Calculated properties

When Ce-doped monoclinic Hf₀.₂₅Zr₀.₇₅O₂ (P21/c) with 3.12% of cation sites substituted (no applied stress, one SQS realization with cell contents Zr₂₄Hf₇CeO₆₄) is calculated with PBEsol (remark: not checked against measurements), the theoretical energy band gap (counting any defect levels) is 2.2 eV. We ran rev-vdW-DF2 on monolayer MoSSe (S-Mo-Se from bottom to top) on monolayer MoSe₂ with AbA CbC stacking (atomic planes listed from the bottom, A/B/C for anions, layers strained to share one in-plane unit cell) (remark: not checked against measurements) and found that its theoretical energy band gap is 0.8 eV. We ran HSE06 on r2SCAN+rVV10 geometries on monoclinic (P21/c) ZrO2 with Ti on 6.25% of the cation sites (clamped to the polar phase's (111) plane at -1% biaxial strain, in its own lowest orientation, one quasi-random Zr30Ti2O64 cell) (remark: not checked against measurements; the monoclinic phase is strongly distorted) and found that its theoretical energy band gap (counting any defect levels) is 5.1 eV. When P42/nmc-phase Hf₀.₅Zr₀.₅O₂ with 3.12% Ge cation substitution and uncompensated vacancies on 3.12% of the O sites (no applied stress, one SQS realization with cell contents Zr₁₆Hf₁₅GeO₆₂) is calculated with HSE06 on r2SCAN+rVV10 geometries (remark: not checked against measurements), the theoretical energy band gap (counting any defect levels) is 2.3 eV. When monoclinic (P21/c) HfO2 with Zr on 25% of the cation sites (stress-free, one quasi-random Hf24Zr8O64 cell) is calculated with HSE06 on r2SCAN+rVV10 geometries, the theoretical energy band gap (counting any defect levels) is 5.5 eV. When vacancy-compensated Y-doped Pca2₁ Hf₀.₅Zr₀.₅O₂, Y on 6.25% of cation sites and vacancies on 1.56% of O sites (film orientation (111), -2% biaxial strain, Hf₁₅Zr₁₅Y₂O₆₃ simulation cell, one quasi-random structure) is calculated with LDA (remark: not checked against measurements), the theoretical energy band gap (counting any defect levels) is 3.3 eV. We ran PBEsol on gadolinium-doped wurtzite AlN (33.3% of cation sites) (film orientation (0001), 0% biaxial strain, Al₃₂Gd₁₆N₄₈ simulation cell, one quasi-random structure) (remark: the same calculation in HSE06 missed its lab check; 4f levels left out) and found that its theoretical energy band gap (counting any defect levels) is 2.5 eV. We ran rev-vdW-DF2 on AbA/CaC/AcA/CaC-stacked 4-layer MoS₂ (stacking listed bottom to top, anions in uppercase) (remark: not checked against measurements) and found that its theoretical energy band gap is 1.0 eV. We ran r2SCAN+rVV10 on Zn-Hf codoped zincblende GaN with 8.33% and 8.33% of the cations replaced, respectively (no applied stress, one SQS realization with cell contents Ga₄₀Zn₄Hf₄N₄₈) (remark: the same calculation in HSE06 missed its lab check) and found that its theoretical energy band gap (counting any defect levels) is 1.7 eV. When scandium-doped wurtzite GaN (66.7% of cation sites) (zero external stress, single Sc₃₂Ga₁₆N₄₈ SQS cell, lowest-lying free (unconstrained) switching path found, 48-f.u. cell) is calculated with HSE06 on r2SCAN+rVV10 geometries, the theoretical energy band gap (at the transition state) is 2.3 eV. When tetragonal (P42/nmc) HfO₂ co-doped with Y on 12.5% and Ge on 6.25% of the cation sites, with compensating vacancies on 3.12% of the O sites (no applied stress, one SQS realization with cell contents Hf₂₆Y₄Ge₂O₆₂) is calculated with LDA (remark: not checked against measurements; the tetragonal cell is distorted, and is tetragonal only on average), the theoretical energy band gap (counting any defect levels) is 4.3 eV. We ran HSE06 on r2SCAN+rVV10 geometries on polar orthorhombic Hf₀.₅Zr₀.₅O₂ (space group 29) with a cation-site Te fraction of 6.25% (zero stress, single Hf₁₅Zr₁₅Te₂O₆₄ SQS cell, homogeneous polarization switching with polar and spacer layers interchanged) (remark: another path to the same state is lower) and found that its theoretical energy band gap (at the transition state) is 4.3 eV. When the Ruddlesden-Popper phase Sr₅Ti₄O₁₃ ((001) film clamped to the lattice of SrVO3, space group Ccce) is calculated with HSE06 on r2SCAN+rVV10 geometries (remark: not checked against measurements), the theoretical energy band gap is 3.5 eV. We ran r2SCAN+rVV10 on tetragonal-phase HfO₂ with space group P42/nmc (coherent with the (011) plane of the polar phase at +3% biaxial strain, in its own most stable orientation) (remark: not checked against measurements; the tetragonal cell is distorted, and is tetragonal only on average) and found that its theoretical energy band gap is 4.7 eV. When the nonpolar orthorhombic Pbcn polymorph of Hf₀.₅Zr₀.₅O₂ in which Nb occupies 6.25% of the metal positions and N occupies 3.12% of the anion positions (no applied stress, one SQS realization with cell contents Hf₁₅Zr₁₅Nb₂O₆₂N₂) is calculated with HSE06 on r2SCAN+rVV10 geometries (remark: not checked against measurements), the theoretical energy band gap (counting any defect levels) is 4.8 eV. When orthorhombic Pca2₁ ZrO₂ with Ge on 6.25% of cation sites, the dopants ordered in consecutive neighbouring cation planes perpendicular to the polar phase's b axis (unstressed, Zr₃₀Ge₂O₆₄ simulation cell, polarization switching of 32 f.u. along the lowest unconstrained path identified) is calculated with HSE06 on r2SCAN+rVV10 geometries, the theoretical energy band gap (at the transition state) is 5.6 eV.